We ran transition-state theory on rev-vdW-DF2//r2SCAN+rVV10 on the reaction PHC(CH3)3* → PH* + H* + CH2C(CH3)2(g) (β-hydride elimination; the group's β H atom goes to a surface P atom that is bonded to its site) at two bonded surface atoms (Ga-PHC(CH3)3 and P-H) on otherwise uncovered (110) surface of GaP (slab model with a 1.25 nm² lateral cell) (remark: not checked against measurements) and found that its log10(k/s⁻¹) at 400 °C is -5.7, its log10(k/s⁻¹) at 550 °C is -2.2 and its log10(k/s⁻¹) at 700 °C is 0.2.

When the reaction O-H* + In(NMe2)3 → O-In(NMe2)2* + HNMe2 (first ligand exchange) on non-crystalline InGaZnO4 bearing 6.9 surface OH groups per nm² (simulation box cross-sectional area: 1.16 nm2) is calculated with transition-state theory on r2SCAN+rVV10 (remark: this method missed its lab check on barriers; a barrierless path may exist; a higher saddle may lie on the way; a lower path may exist; one patch of a glass that a learned potential made; the products lie above the transition state), the log_10 k(100 °C) for barrier crossing by the adsorbed reactant (k in s⁻¹) is 3.8, the log_10 k(200 °C) for barrier crossing by the adsorbed reactant (k in s⁻¹) is 5.7, the log_10 k(300 °C) for barrier crossing by the adsorbed reactant (k in s⁻¹) is 7.0 and the log_10 k(400 °C) for barrier crossing by the adsorbed reactant (k in s⁻¹) is 7.9.

When the reaction O-H* + SiH2Me2 → O-SiHMe2* + H2 (first ligand exchange) on hydroxylated monoclinic HfO2(-111), with 2.3 terminal OH and 2.3 bridging OH per nm² (1.31 nm² cell) is calculated with transition-state theory on HSE06-D3(BJ)//r2SCAN+rVV10 (remark: r2SCAN+rVV10 missed its lab check on barriers; a higher saddle may lie on the way; other bonds change too), the log_10 k(300 °C) for barrier crossing by the adsorbed reactant (k in s⁻¹) is 5.7 and the log_10 k(400 °C) for barrier crossing by the adsorbed reactant (k in s⁻¹) is 6.7.

We ran transition-state theory on rev-vdW-DF2//r2SCAN+rVV10 on the reaction O-SnCl3* + H2O → O-SnCl2(OH)* + HCl (co-reactant's ligand exchange; following O-H* + SnCl4 → O-SnCl3* + HCl; the grafted Sn is bonded to one O and one OH of the surface) on hydroxylated rutile SnO2(110) with 4.7 terminal OH and 4.7 μ-OH per nm² (slab model with a 1.29 nm² lateral cell) (remark: r2SCAN+rVV10 missed its lab check on barriers; sensitive to the slab's thickness; the products lie above the transition state) and found that its base-10 logarithm of the rate constant (s⁻¹) at 300 °C, with the adsorbed state as the initial state is 5.3 and its base-10 logarithm of the rate constant (s⁻¹) at 400 °C, with the adsorbed state as the initial state is 6.4.